Computed values

Calculations on Y2HfN3 (space group P-3m1) with r2SCAN meta-GGA yield a magnetic moment per atom of 0.00 μ_B/atom.
With r²SCAN+rVV10, we obtain for CuP<sub>10</sub> (space group P-1) a magnetic moment per atom of 0.00 μ_B/atom.
With r2SCAN meta-GGA, we obtain for YPd<sub>4</sub>Si<sub>2</sub> (space group P4<sub>2</sub>/mnm) a magnetic moment per atom of 0.00 μ_B/atom.
Calculations on RbTlS<sub>4</sub> (space group P1) with r²SCAN+rVV10 yield a magnetic moment per atom of 0.00 μ_B/atom.
Calculations on SrPrInO4 (space group P212121) with HSE06 hybrid DFT (remark: 4f moments left out) yield a magnetic moment per atom of 0.00 μ_B/atom.
With r2SCAN meta-GGA, we obtain for NiIr<sub>4</sub> (space group I4/m) a magnetic moment per atom of 0.24 μ_B/atom.
With r2SCAN meta-GGA, we obtain for Hf5Si4 (space group P41212) a magnetic moment per atom of 0.00 μ_B/atom.
Calculations on Fe<sub>5</sub>Ni<sub>2</sub> (space group C2/m) with r2SCAN meta-GGA yield a magnetic moment per atom of 2.24 μ_B/atom.
With r²SCANh, we obtain for NiAu<sub>8</sub>Sc<sub>7</sub>S<sub>16</sub> (space group C2/m) a magnetic moment per atom of 0.03 μ_B/atom.
Calculations on TiNb<sub>7</sub>Si<sub>8</sub>O<sub>32</sub> (space group I-42m) with HSE06 hybrid DFT yield a magnetic moment per atom of 0.06 μ_B/atom.
With r2SCAN meta-GGA, we obtain for cubic CaSiO3 perovskite (space group Pm-3m) a magnetic moment per atom of 0.00 μ_B/atom.
With r²SCAN+U, we obtain for Li<sub>4</sub>CrTiO<sub>6</sub> (space group C2) (remark: the magnetic order is undecided) a magnetic moment per atom of 0.17 μ_B/atom.
With r²SCAN+rVV10, we obtain for RbLaSe<sub>2</sub> (space group R-3m) a magnetic moment per atom of 0.00 μ_B/atom.
With r²SCAN+rVV10, we obtain for Li<sub>2</sub>SrSe<sub>2</sub> (space group P-3m1) a magnetic moment per atom of 0.00 μ_B/atom.
With HSEsol, we obtain for ZnTe (space group F-43m) a magnetic moment per atom of 0.00 μ_B/atom.
With r2SCAN meta-GGA, we obtain for hexagonal Mg<sub>2</sub>Ni (space group P6<sub>2</sub>22) a magnetic moment per atom of 0.00 μ_B/atom.
With r2SCAN meta-GGA, we obtain for Ti<sub>3</sub>RhC<sub>2</sub> (space group P6<sub>3</sub>/mmc) a magnetic moment per atom of 0.00 μ_B/atom.
With r²SCANh, we obtain for Er<sub>2</sub>Ti<sub>2</sub>O<sub>7</sub> (space group Fd-3m) (remark: 4f moments left out) a magnetic moment per atom of 0.00 μ_B/atom.
With r²SCAN+rVV10, we obtain for MnIn<sub>24</sub>Si<sub>11</sub>S<sub>36</sub> (space group P1) (remark: the magnetic order is undecided) a magnetic moment per atom of 0.07 μ_B/atom.
Calculations on Na<sub>2</sub>HgO<sub>2</sub> (space group I4/mmm) with HSE06 hybrid DFT yield a magnetic moment per atom of 0.00 μ_B/atom.
With r²SCAN+rVV10, we obtain for BaGaGe (space group P6<sub>3</sub>/mmc) a magnetic moment per atom of 0.00 μ_B/atom.
With r2SCAN meta-GGA, we obtain for Ag5Se3 (space group P-1) a magnetic moment per atom of 0.00 μ_B/atom.
Calculations on BaMg<sub>6</sub>O(AsO<sub>4</sub>)<sub>4</sub> (space group R-3m) with r2SCAN meta-GGA yield a magnetic moment per atom of 0.00 μ_B/atom.
Calculations on Gd<sub>3</sub>In<sub>5</sub>O<sub>12</sub> (space group Ia-3d) with r2SCAN meta-GGA (remark: the magnetic order is undecided) yield a magnetic moment per atom of 1.05 μ_B/atom.